First-principles data

r²SCAN gives Al2PtIr2Ta3Sb (No. 119) a cell volume per atom of 18.7 Å^3/atom.

r²SCAN gives ReTi2 (No. 139) a cell volume per atom of 16.0 Å^3/atom.

r²SCAN+U predicts that Cu2MoO4 (R-3) has a cell volume per atom of 14.3 Å^3/atom.

r²SCAN+U predicts that V3(PO4)2 (vanadium(II) phosphate) (No. 29) has a cell volume per atom of 11.6 Å^3/atom.